Computed values

Sc2ZrAlSi in P4/mmm, #123 | LAK | D(E) averaged from about 0.4 eV below to about 0.4 eV above EF: 0.435 states/eV per atom
Pt5PbSi in P4/mmm, #123, As-on-Si substitution, 1 in 4 | AM05 | D(E) averaged from about 0.4 eV below to about 0.4 eV above EF: 0.260 states/eV per atom
Sc6CuTeSe in P-6, #174 | HSE06 | D(E) averaged from about 0.4 eV below to about 0.4 eV above EF: 0.707 states/eV per atom | isotropic shear modulus μ (Hill approximation): 50.49 GPa | Young's modulus (Voigt–Reuss–Hill average): 124.3 GPa | highest phonon frequency at q = 0 for the cell used in the calculation: 247.3 1/cm | isotropic Poisson ratio (VRH): 0.231 | polycrystalline longitudinal sound velocity: 5.514 km/s
YCu3O4 in Pm-3n, #223, P-on-O substitution, 1 in 16 | PBEsol | D(E) averaged from about 0.4 eV below to about 0.4 eV above EF: 0.389 states/eV per atom
Ca2Zn4AlGe3 in P-4m2, #115 | HSE06 | D(E) averaged from about 0.4 eV below to about 0.4 eV above EF: 0.158 states/eV per atom
Ti9Ta2Pd16 in Cm, #8, close pair | PBEsol | D(E) averaged from about 0.4 eV below to about 0.4 eV above EF: 0.780 states/eV per atom | binding energy Eb of the defect pair (negative for attraction): -0.325 eV
Ca3RhZn3 in P-1, #2, Cu-on-Zn substitution (3-fold site), 1 in 12 | r2SCAN+SOC | D(E) averaged from about 0.4 eV below to about 0.4 eV above EF: 0.569 states/eV per atom
SrIrSi in P213, #198 | HSE06 | D(E) averaged from about 0.4 eV below to about 0.4 eV above EF: 0.498 states/eV per atom